First-principles data

* TmAgSi in P-62m, (11-21) surface: RPBE adsorption energy of N by RPBE -1.02 eV
* cubic intermetallic V$_{3}$Zn in #223, (211) face: RPBE adsorption energy of N by RPBE -2.55 eV
* orthorhombic manganese iron germanide Mn$_{2}$FeGe$_{3}$ in #65, (001) face: RPBE adsorption energy of N by RPBE -0.56 eV
* monoclinic NiCoAs$_{2}$S$_{2}$ in #4, (001) face: RPBE adsorption energy of N by RPBE 1.49 eV
* tetragonal copper silicide Cu$_{4}$Si in #87, (121) face: RPBE adsorption energy of N by RPBE 0.90 eV
* tetragonal Rh2PrP2 in P4/nmm, #129: RPBE (remark: +0.45 eV on another face) adsorption energy of N by RPBE -0.20 eV
* orthorhombic scandium digermanide in #63: RPBE (remark: −0.46 eV on another face) adsorption energy of N by RPBE -0.17 eV
* Fe3Co4Ge in P4/mmm, (112) surface: RPBE adsorption energy of N by RPBE -0.36 eV
* Y3P2Te in P-3m1, (10-12) surface: RPBE adsorption energy of N by RPBE 0.11 eV
* Eu3InO in Pm-3m, (100) surface: RPBE adsorption energy of N by RPBE -0.87 eV
* L12 trinickel silicide, (111) face: RPBE adsorption energy of N by RPBE 0.51 eV
* Ti5Al11 in P4mm, (114) surface: RPBE adsorption energy of N by RPBE -1.78 eV
* orthorhombic Zr$_{4}$SiC$_{2}$ in #63, (130) face: RPBE adsorption energy of N by RPBE -1.86 eV
* monoclinic hafnium zirconium oxide HfZrO in #14, (011) face: RPBE adsorption energy of N by RPBE -2.87 eV
* tetragonal strontium rhodium gallium germanide SrRhGa$_{4}$Ge$_{2}$ in #123: RPBE (remark: +0.66 eV on another face) adsorption energy of N by RPBE 0.96 eV
* Yb3AlO in Pm-3m, (100) surface: RPBE adsorption energy of N by RPBE -1.82 eV